First-principles data

gaseous RuH2(CO)⁻, doublet, anion of: carbonyldihydridoruthenium
functional: ωB97X-D3(BJ)
shortest Ru-H distance (center to ligand): 1.577 Å
longest Ru-H distance (center to ligand): 1.820 Å
Ru-C distance: 1.813 Å
smallest C-Ru-H angle: 82 degrees
largest C-Ru-H angle: 174 degrees
H-Ru-H angle: 104 degrees

gaseous RuH2Cl⁺, quintet, rearranged, cation of: chlorodihydridoruthenium
functional: ωB97X-D3(BJ)
remark: a ground state's spin is unsure
shortest Ru-H distance: 2.067 Å
Ru-Cl distance: 2.144 Å